| Formula | Space group | System | Functional | Result |
|---|---|---|---|---|
| orthorhombic Co2RuNi | No. 65 | - | DFT (PBEsol) | D(E) averaged from about 0.2 eV below to about 0.2 eV above EF 1.396 states/eV per atom; average Fermi velocity 2.912 10⁵ m/s; electron spin polarization in an energy window around EF -16.43 %; highest spin moment of any atom 1.268 μ_B |
| trigonal chromium diselenide | No. 164 | -0.75% biaxial strain parallel to (0001) | rev-vdW-DF2 | D(E) averaged from about 0.2 eV below to about 0.2 eV above EF 0.579 states/eV per atom; average Fermi velocity 3.648 10⁵ m/s; electron spin polarization in an energy window around EF 71.85 %; highest spin moment of any atom 2.459 μ_B; energy difference ΔE with respect to the unstrained lattice 0.937 meV atom⁻¹; mean in-plane stress (negative in compression) -0.892 GPa |
| orthorhombic TiTaMo | No. 74 | sheared by +1.8% between the [100] and [001] axes | DFT (PBEsol) | D(E) averaged from about 0.2 eV below to about 0.2 eV above EF 0.847 states/eV per atom; energy difference ΔE with respect to the unstrained lattice 0.806 meV atom⁻¹; σ_shear 0.878 GPa |
| antifluorite dirhodium phosphide | - | - | DFT (PBEsol) | D(E) averaged from about 0.2 eV below to about 0.2 eV above EF 0.309 states/eV per atom; average Fermi velocity 8.785 10⁵ m/s; orientationally averaged unscreened plasma frequency 6.770 eV; ⟨ρλ⟩ (orientational average) 9.635 10⁻¹⁶ Ω m² |